DFT results

With GGA-PBEsol, we obtain for the (001) facet of In2SnBr2I2 (C2/m, no. 12) (film thickness 15.0 Å) a calculated minimum direct band gap of 1.183 eV.